At the r2SCAN+rVV10 level, La5SnSb4 (lanthanum tin antimonide) (I4/m) shows a wavelength of the dip in reflectivity of 550 nm and a reflectivity at the dip wavelength of 32 %.
At the r2SCAN+rVV10 level, Co3IrTe8 (cobalt iridium telluride) (C2/m) shows a wavelength of the dip in reflectivity of 720 nm and a reflectivity at the dip wavelength of 48 %.
At the r2SCAN+rVV10 level, La6AsS5 (C2/m) shows a wavelength of the dip in reflectivity of 560 nm and a reflectivity at the dip wavelength of 9 %.
At the r2SCAN level, YMgAg2 intermetallic (Fm-3m) shows a wavelength of the dip in reflectivity of 420 nm and a reflectivity at the dip wavelength of 36 %.
According to r2SCAN+rVV10, 3R-NbSe2 has a wavelength of the dip in reflectivity of 600 nm and a reflectivity at the dip wavelength of 32 %.
At the r2SCAN+rVV10 level, SrLa2MgN (strontium lanthanum magnesium nitride) (P4/mmm) shows a wavelength of the dip in reflectivity of 480 nm and a reflectivity at the dip wavelength of 45 %.
At the r2SCAN level, Mg4Ni2Ga3 intermetallic (C2/m) shows a wavelength of the dip in reflectivity of 520 nm and a reflectivity at the dip wavelength of 53 %.
At the r2SCAN level, Sr3Au4In4 intermetallic (Immm) shows a wavelength of the dip in reflectivity of 530 nm and a reflectivity at the dip wavelength of 51 %.
According to r2SCAN+rVV10, CaHfSb2 (calcium hafnium antimonide) (R-3m) has a wavelength of the dip in reflectivity of 520 nm and a reflectivity at the dip wavelength of 31 %.
At the r2SCAN level, SrNi2Zn intermetallic (R-3m) shows a wavelength of the dip in reflectivity of 600 nm and a reflectivity at the dip wavelength of 49 %.
According to r2SCAN, Ni2Cu3Zn3 intermetallic (P-62m) has a wavelength of the dip in reflectivity of 580 nm and a reflectivity at the dip wavelength of 51 %.
At the r2SCAN level, Ni3Zn5 (I4/mmm) shows a wavelength of the dip in reflectivity of 500 nm and a reflectivity at the dip wavelength of 40 %.